Calculated properties

[rev-vdW-DF2] h-BN [P63/mmc], uniaxially strained by -1.6% along [1-100]: minimum optical phonon frequency ω_min at the Γ point (imaginary modes negative) = 33.58 1/cm
[PET-MAD-S 1.6 (machine-learned potential)] InGaO3 [R-3], -1.2% biaxial strain in the (0001) plane: strain energy = 4.081 meV per atom, mean in-plane stress σ∥ (positive = tensile) = -4.967 GPa